Calculated properties

Task: estimate the r2SCAN+rVV10 result for Zr-substituted perovskite CaTiO3 (6 Zr on Ti sites per 8 formula units) (quasi-random site occupation (one cell), zero-stress geometry) (remark: not checked against measurements).
Answer: E_form from 0.25 perovskite-type CaTiO3 and 0.75 perovskite-type CaZrO3 60.2 meV per formula unit